Computed values

formula  space group  system  method  remark  result
amorphous In-Ga-O with In:Ga = 1:5  -  O atom (bonded to 3 Ga; 2.66 Å from the defect) at interstitial H (charge -1; as H on metal; nearest metals Ga at 1.5 Å, Ga at 2.5 Å, In at 2.5 Å, Ga at 3.0 Å and Ga at 3.2 Å)  DFT-r2SCAN  such values missed their lab check; a learned potential made the glass; usually not the lowest form at this charge; includes a lasting rearrangement of the glass  nuclear quadrupole coupling constant C_Q of ¹⁷O 4.40 MHz; electric field gradient asymmetry parameter 0.89
gas-phase abstraction Rh(acac)(cod) + OH → Rh(cyclo[CH2CH2CHCHCH2CHCHCH])(acac) + H2O  -  acac: acetylacetonate, cod: 1,5-cyclooctadiene  transition-state theory with Eckart tunneling on PBE0-D3(BJ)//ωB97X-D3(BJ)  not checked against measurements; overstated, as the saddle lies below the reactants  log₁₀ of the rate coefficient in cm³ molecule⁻¹ s⁻¹ at 100 °C in the high-pressure limit -9.7; log₁₀ of the rate coefficient in cm³ molecule⁻¹ s⁻¹ at 200 °C in the high-pressure limit -10.4; log₁₀ of the rate coefficient in cm³ molecule⁻¹ s⁻¹ at 300 °C in the high-pressure limit -10.8; log₁₀ of the rate coefficient in cm³ molecule⁻¹ s⁻¹ at 400 °C in the high-pressure limit -11.1
thermal ALD of Al3Sc on Al/Sc-terminated Al3Sc(111) from ScCp2Cl, then Al(N(CH3)2)3, then H2  -  doses: 10 Pa for 2 s then 100 Pa for 10 s then 100 Pa for 10 s, with 5 s purges  a mean-field microkinetic model on optB88-vdW//rev-vdW-DF2 (worse than guessing on published processes)  this model missed its lab check; the model has no sink for the precursor's carbon, so any that stays limits growth; saturation is unsure, as dense layers rebuild the surface; no growth of Al3Sc, with solid AlN favoured; that may be false, as this functional puts deposition too far uphill  net growth per cycle (GPC) of Al at 200 °C 0.00 atoms/nm²; net growth per cycle (GPC) of Sc at 200 °C 0.00 atoms/nm²
amorphous InGaZnO4  -  H atom (of a hydroxyl; nearest O at 1.013 and 1.51 Å; its O has Ga at 1.89 Å (which has 5 O), In at 2.08 Å (5 O)) at interstitial H (charge +1; as a hydroxyl; nearest metals Ga at 2.5 Å, In at 2.6 Å, In at 2.7 Å, In at 2.9 Å and Ga at 2.9 Å)  HSE06 on r2SCAN geometries  such values missed their lab check, which had only other elements; a learned potential made the glass; includes a lasting rearrangement of the glass  ²H quadrupole coupling constant C_Q 0.160 MHz; electric field gradient asymmetry parameter 0.07
pair of neutral S and Ta atoms in vacuum  -  unrestricted formalism, lowest electronic state obtained  scalar-relativistic r2SCAN  -  mean-square total spin ⟨S²⟩ at a distance of 2 Å 1.35
amorphous C96H54 (a-C:H, [H] = 36 at.%)  -  one CH4 molecule, most stable site in a single supercell, center 2.25 Å from the nearest unperturbed host atom, shortest guest–host distance d(H–H) = 1.80 Å  r2SCAN on r2SCAN+rVV10 geometries  not checked against measurements; the glass is a bond-switching model  E_sol (vs. free gas, < 0 if bound) 0.31 eV
freestanding polar orthorhombic (Pmn2_1) HfO2 (011) slab with 5 cation layers  -  indices referred to a 3.4 × 5.1 × 3.8 Å cell, 1 F⁻ adsorbed on the positive surface and as many F substituting for O on the negative surface per 43 Å² cell  r2SCAN on r2SCAN+rVV10 geometries  not checked against measurements; includes the effect of the field from its faces' net charge; it may have no barrier to the lower form; only metastable  excess energy normalised to surface area, averaged over both sides, taking the crystal and free HF and H2O at 0 K as zero 0.830 J/m²; energy measured from bulk monoclinic (P21/c) and reservoirs of free HF and H2O at 0 K 350.2 meV per cation
diamond-cubic Ge  Fd-3m  W on Ge's site, in its lowest form at each charge  DFT-r2SCAN  the spin is unsure; one charge would lose its carrier to a band  (−1/0) charge transition level above the VBM 0.53 eV; pressure coefficient of ε(0/-1) − EV -4 meV/GPa; d[EC − ε(0/-1)]/dP 51 meV/GPa
pristine Ru(0001)  -  reaction Ru(EtCp)(dmpd) → C14H19Ru* + H* (by C-H scission; Ru(EtCp)(dmpd) = (2,4-dimethylpentadienyl)(ethylcyclopentadienyl)ruthenium) at a full inhibitor layer of butanethiol (bound by BuSH → C4H9S* + ½ H2; 5.7 per nm²), surface cell area 1.57 nm²  rev-vdW-DF2//r2SCAN+rVV10  not checked against measurements; a surface atom is drawn up, over an unknown barrier; from a constrained structure, not a true saddle  TS energy relative to separated reactants 5.07 eV; activation barrier from the adsorbed state 5.51 eV; increase in TS energy caused by the inhibitor, relative to the uninhibited surface, each at its best site 6.23 eV
the gas-phase reaction CH2NH → CHNH + H  -  -  optB88-vdW//PBE0-D3(BJ)  not checked against measurements  reaction enthalpy ΔrH at T = 298 K 387.8 kJ mol⁻¹
CH3OH(ads) → CH2OH(ads) + H(ads) on the Ir(111) surface  -  -  harmonic transition-state theory on optB88-vdW//rev-vdW-DF2  the same calculation in rev-vdW-DF2 missed its lab check on barriers  log10 of the forward rate constant in s⁻¹ at 200 °C 5.9; log10 of the forward rate constant in s⁻¹ at 300 °C 7.1; log10 of the forward rate constant in s⁻¹ at 400 °C 8.0; log10 of the backward rate constant in site⁻¹ s⁻¹ at 300 °C and unit coverages 5.7; base-10 logarithm of the reactive sticking coefficient at 300 °C -3.4
reaction CH2NH2* → CH2NH* + H* on Si-terminated ZrSi2(021) (axes c < a < b)  -  -  rev-vdW-DF2  not checked against measurements  reaction energy E_rxn, non-interacting separate adsorbates 0.05 eV
gaseous SiCl2(thf)  -  name: dichloro(tetrahydrofuran)silicon  ωB97M-V//ωB97X-D3(BJ)  -  Si(3p) character of the attached electron's orbital after anion fragmentation 84 %; Cl(3p) character of the attached electron's orbital after anion fragmentation 13 %; root-mean-square (RMS) radius of the attached electron's orbital in the fragmented anion 1.9 Å
transition state in the aqueous cleavage of the Si-Si bond of SiH2(SiH3)-SiH3 (a cluster model of silicon) by acid hydrolysis with H3O⁺  -  3 further explicit waters, etchant at 1 mol/L, direct path with no adduct; at this point: Si-O forms, Si-Si breaks and 2 H transfers  B3LYP-D4/C-PCM  -  distance between the central Si and the leaving Si 2.982 Å; magnitude of the imaginary vibrational frequency 908 cm^-1; internuclear distance of the nascent Si–O bond 1.842 Å; angle of the bond being formed to the leaving-group bond 169 degrees
the gas-phase dissociative electron attachment e⁻ + SbH2(SH) → SbH(SH)⁻ + H  -  -  r2SCAN-D4//ωB97X-D3(BJ)  not checked against measurements  Eth (thermochemical, 0 K) 1.16 eV
Si(110), with one H on each top Si atom  -  etch step (*Si)SiF3 + HF(g) → *SiH + SiF4(g) (HF breaking the last Si-Si back bond; once the site has reacted with 2 HF), 1.25 nm² cell  HSE06-D3(BJ)//r2SCAN+rVV10 with a CCSD(T) cluster correction  not checked against measurements  E_ads of the reactant (negative if bound) -0.17 eV
amorphous In-Zn-O with In:Zn = 1:5  -  O atom (bonded to 4 Zn; 3.42 Å from the defect) at an O vacancy holding two H (charge +2; as one H on metal and a hydroxyl; the missing O was bonded to 1 In and 3 Zn; nearest metals Zn at 1.9 Å, Zn at 2.2 Å, In at 2.3 Å, Zn at 2.8 Å and Zn at 3.1 Å)  LAK on r2SCAN geometries  such values missed their lab check; a learned potential made the glass  nuclear quadrupole coupling constant C_Q of ¹⁷O -2.13 MHz
beta-Ga2O3  -  O-site Te (Te_O), O site, CN = 3 (Ga), d_avg = 1.91 Å, M = 1 μB (q = +1), 0 μB (q = 0)  DFT-HSE06  one charge is never the lowest (negative U); such energies were too low in their lab check  Eem^vert (e⁻ capture, initial q = +1) 1.06 eV; vertical absorption energy for exciting an electron from the defect at charge 0 to the conduction band 3.07 eV
amorphous indium gallium zinc oxide with an atomic ratio of In:Ga:Zn = 1:3:2  -  In atom (with a share of the trapped electrons; neighbours O at 2.10, 2.22, 2.30 and 2.49 Å; nearest metal Ga at 2.65 Å; 3.44 Å from the defect) at interstitial H (charge -1; as a hydroxyl; nearest metals Ga at 2.4 Å, Zn at 2.5 Å, Zn at 2.5 Å, Zn at 2.7 Å and Ga at 2.7 Å)  HSE06 on r2SCAN geometries  such values missed their lab check, which had only other elements; a learned potential made the glass; metals trap two of the electrons, and in HSE06 such forms are almost never as stable as charge +1; includes a lasting rearrangement of the glass; the sign means little, as η is near 1  C_Q(¹¹⁵In) -499 MHz; electric field gradient asymmetry parameter 0.90
clean (0001)-oriented α-Al2O3 slab  -  reaction Al* + 3 HCl(g) + PMe3(g) → Al vacancy holding 3 H + AlCl3(PMe3)(g) at a top Al atom (originally bonded to 3 O), 1.37 nm² supercell  RPBE//r2SCAN+rVV10  not checked against measurements  net reaction energy per atom removed -2.48 eV
amorphous indium gallium zinc oxide with an atomic ratio of In:Ga:Zn = 2:1:2  -  O atom (bonded to 3 In and 1 Zn at 2.03 to 2.32 Å), sample 1, generated by quenching, no defect introduced  DFT-r2SCAN  such values missed their lab check; a learned potential made the glass; the sign means little, as η is near 1  nuclear quadrupole coupling constant C_Q of ¹⁷O -1.84 MHz; electric field gradient asymmetry parameter 0.97
one Ca atom on free-standing monolayer 1H-WS2 with two S vacancies, one in each face and as close as they can be  -  -  HSE06+rVV10 on r2SCAN+rVV10 geometries  not checked against measurements  out-of-plane migration barrier through the layer from the landing site 7.14 eV
amorphous Ga-Zn-O with Ga:Zn = 1:2  -  Zn atom (neighbours O at 2.00, 2.02, 2.12, 2.16 and 2.17 Å; nearest metal Zn at 2.82 Å), sample 2, generated by quenching, no defect introduced  HSE06 ΔSCF on r2SCAN geometries  not checked against measurements; a learned potential made the glass  Zn 2p BE shift vs. mean Zn BE of the defect-free film 0.01 eV
V_O–2F complex near the interface of a-SiO2 on a-InGaZnO4  -  z = 0.8 Å into amorphous InGaZnO4, with z = 0 at interface 1  DFT-r2SCAN  one site in one model; includes a wider rearrangement of the stack; the same calculation in HSE06 missed its lab check  (+2/0) charge transition level above the VBM of amorphous InGaZnO4 0.18 eV
sublimation Zn2(C14H25N2Si)2(Me)2(s) → Zn2(C14H25N2Si)2(Me)2(g) (C14H25N2Si has SMILES CC(C)C(C)(C)[Si](C)(C)[N-]Cc1ccccn1)  -  2 formula units per primitive cell of the P21/c molecular crystal  rev-vdW-DF2  this method missed its lab check on differences between like compounds; this functional's sublimation energies depend on the pseudopotentials  magnitude of the static lattice energy (vibrations neglected) 204.3 kJ mol⁻¹; approximate solid-to-gas enthalpy change at 298 K (static energy change − 2RT) 199.3 kJ mol⁻¹; E_coh (relative to isolated molecules at the in-crystal geometry) 220.9 kJ mol⁻¹; intramolecular energy change on going from the crystal conformation to the relaxed gas-phase conformation -16.6 kJ mol⁻¹
amorphous indium gallium zinc oxide with an atomic ratio of In:Ga:Zn = 2:1:3  -  O atom (bonded to 2 In, 1 Ga and 1 Zn; to 2 In and 1 Ga without the defect; 3.03 Å from the defect) at an O vacancy (charge +2; the missing O was bonded to 2 In, 1 Ga and 1 Zn; nearest metals In at 2.2 Å, Ga at 2.3 Å, In at 2.3 Å, Zn at 2.9 Å and Zn at 3.4 Å)  DFT-r2SCAN  such values missed their lab check; a learned potential made the glass; includes a lasting rearrangement of the glass; the sign means little, as η is near 1  nuclear quadrupole coupling constant C_Q of ¹⁷O -4.36 MHz; electric field gradient asymmetry parameter 0.94
Mo(110) with adsorbed CH3CCH2  -  -  rev-vdW-DF2  some starts fell apart, so it may be short-lived  minimum bond length from adsorbed-species carbon to surface molybdenum 2.21 Å; minimum bond length from adsorbed-species hydrogen to surface molybdenum 2.03 Å; d_max(C-H) within the adsorbate 1.16 Å; longest carbon-carbon bond length in the adsorbate 1.51 Å
gas-phase dissociative ionization e⁻ + ZrCpMe3 → ZrMe3 + Cp⁺ + 2 e⁻  -  -  PBE0-D3(BJ)//ωB97X-D3(BJ)  not checked against measurements  Eth (thermochemical, 0 K) 12.58 eV
noncentrosymmetric orthorhombic Pca2₁ polymorph of Hf0.5Zr0.5O2  -  film orientation (111), biaxial strain -3%, one Hf16Zr16O64 SQS, switching path: uniform, via tetragonal  DFT (LDA)  the same calculation in r2SCAN+rVV10 missed its lab check; the tetragonal structure is distorted; real films switch at far lower fields  forward-switching intrinsic Ec, from the steepest gradient of the energy–polarization path 15.2 MV/cm; Ec (intrinsic, max. path slope, backward) 29.9 MV/cm
single Ta atom on suspended single-layer GaS with one V_S in the top face  -  -  r2SCAN+rVV10  not checked against measurements; the top is a crossing of two electronic states; assumes that the spin changes freely  cross-layer diffusion barrier from the global-minimum site 4.04 eV
electron-impact dissociative attachment of RuCl2(CO)3 gas forming RuCl(CO)3 and Cl⁻  -  -  B2GP-PLYP-D3(BJ)//ωB97X-D3(BJ)  not checked against measurements  Eth (thermochemical, 0 K) -0.49 eV
an isolated pair of neutral Si and La atoms  -  lowest electronic state found, head-on collision, by centre-of-mass energy  scalar-relativistic ωB97M-V  not checked against measurements  internuclear separation at closest approach for E = 1000 eV 0.563 Å; internuclear separation at closest approach for E = 3000 eV 0.3795 Å